First-principles data

| formula | symmetry | method | resistivity times mean free path, ρλ (along c) [10⁻¹⁶ Ω m²] |
|---|---|---|---|
| tetragonal CaZn₄ | #139 | r2SCAN | 10.36 |
| rhombohedral YZr₂ | #166 | r2SCAN | 14.11 |
| tetragonal AgCu₂Mg₃ | #123 | r2SCAN | 9.678 |
| tetragonal HfMgZn | #129 | r2SCAN | 20.19 |